DFT results

a 5-layer stack of WS2 in AbA BcB AbA BaB CbC stacking (stacking sequence read from the bottom up, capital letters denote anions) was studied in rev-vdW-DF2 with spin-orbit coupling (remark: not checked against measurements), where its ⟨φ⟩_2 − ⟨φ⟩_1 (layer averages of the electrostatic potential at the atoms, numbered from the lowest layer) equals -50.8 mV, its ⟨φ⟩_3 − ⟨φ⟩_2 (layer averages of the electrostatic potential at the atoms, numbered from the lowest layer) equals 59.1 mV, its ⟨φ⟩_4 − ⟨φ⟩_3 (layer averages of the electrostatic potential at the atoms, numbered from the lowest layer) equals 0.7 mV and its ⟨φ⟩_5 − ⟨φ⟩_4 (layer averages of the electrostatic potential at the atoms, numbered from the lowest layer) equals 51.9 mV.